Computed values

With r2SCAN on HSE06 geometries, we obtain for the vacancy–Sn complex (V_Zn–Sn_Zn) in zincite (ZnO) (charge +1, spin 1/2, about C1 symmetry, nucleus: Zn with 4 O at 1.93 to 2.01 Å, 2.01 Å from the atom with the most spin) (remark: the isotropic part lacks core polarization) a ⁶⁷Zn isotropic hyperfine interaction A_iso of -17.5 MHz and an axial hyperfine parameter b(⁶⁷Zn) (where A∥ = a + 2b) of 2.68 MHz.